{"compound": "GaN", "system": "Mn–Zn defect pair (Mn_Ga–Zn_Ga), in its lowest form at each charge", "method": "DD-r2SCAN", "remark": "not checked against measurements", "acceptor ionization energy (-1/0) [eV]": 1.53, "pressure dependence of the (0/-1) level above EV, d(ET − EV)/dP [meV/GPa]": 14, "linear pressure coefficient of E_CBM − ε(0/-1) [meV/GPa]": 23}
{"compound": "sinoite (Si₂N₂O)", "system": "C–N defect pair (C_N–N_O), in its lowest form at each charge", "method": "DD-r2SCAN", "remark": "not checked against measurements", "ε(0/+1) − Ev [eV]": 1.69, "pressure dependence of the (+1/0) level above EV, d(ET − EV)/dP [meV/GPa]": 19, "linear pressure coefficient of E_CBM − ε(+1/0) [meV/GPa]": 44}